Computed values

Crystal	Space group	System	Method	Density of states within about 0.4 eV of the Fermi level [states/eV per atom]
Ti$_2$NBr	P$\bar{6}$m2	fluorine incorporated on the nitrogen sublattice, under -1% of biaxial strain in the (0001) plane (on the ordered crystal's own axes), 1 in 9	r2SCAN	0.535
W$_7$Ti	P2/m	vanadium incorporated on the titanium sublattice, 1 in 4	PBE	0.483